{"formula": "trigonal Al2Co3Cu", "sg": "P3m1, trigonal", "xc": "MACE-MPA-0 (machine-learned potential)", "bulk modulus [GPa]": 142}
{"formula": "monoclinic AlGeLiO6Si", "sg": "P2, monoclinic", "case": "-0.5% biaxial strain in the (010) plane", "xc": "LAK", "hole mass (harmonic mean over directions) [m_e]": 2.465, "energy relative to the unstrained cell [meV/atom]": 0.511, "mean in-plane stress, positive in tension [GPa]": -0.635}
{"formula": "monoclinic O4ScY", "sg": "Cm, monoclinic", "case": "+1% biaxial strain in the (001) plane", "xc": "DFT (PBEsol)", "volume [Å³ per atom]": 11.7}
{"formula": "orthorhombic ordered Hf0.25Ti0.75C", "sg": "Pmmm, orthorhombic", "xc": "WC", "computed band gap [eV]": 0.00}